Calculated properties

With TM, we obtain for Ba₂S₄Sc [I4/mmm] a formation enthalpy of -1.96 eV atom⁻¹.
With GGA-PBEsol, we obtain for AgCu₄Dy [F-43m] (remark: doubtful: the run may have ended in a false, metastable or unconverged electronic or spin state) a net magnetization of 0.80 μ_B/atom. In the lab, it shows a saturation moment per atom of 1.47 μB (AuBe5 type, polycrystal, 4.2 K, extrapolated to infinite field, Faraday magnetization).
With GGA-PBEsol, we obtain for STi [I4₁md] a computed energy band gap of 0.00 eV.
With MS2, we obtain for BaZnPb2 [I4/mmm] (+1.5% uniaxial strain along [110]) a density of states N(E) averaged over approximately E_F ± 0.2 eV of 0.490 states/eV per atom.